{"compound": "In(101) (I4/mmm) on LaScO3(001) (Pnma)", "method": "r2SCAN+rVV10", "d_min (film–substrate) [Å]": 2.24, "dipole-induced potential shift at the interface [eV]": 0.946}
{"compound": "Ni2Si(100) (Pnma) on Y2SiO5(20-1) (C2/c)", "method": "r2SCAN+rVV10", "d_min (film–substrate) [Å]": 1.73, "dipole-induced potential shift at the interface [eV]": 1.60}
{"compound": "TmIn3(100) (Pm-3m) on SrTe(100) (Fm-3m)", "method": "r2SCAN+rVV10", "d_min (film–substrate) [Å]": 3.10, "dipole-induced potential shift at the interface [eV]": 0.976}
{"compound": "Y2BiO2(101) (I4/mmm) on Ca2Ge(001) (Pnma), lattice match 2", "method": "r2SCAN+rVV10", "d_min (film–substrate) [Å]": 2.29, "dipole-induced potential shift at the interface [eV]": 0.719}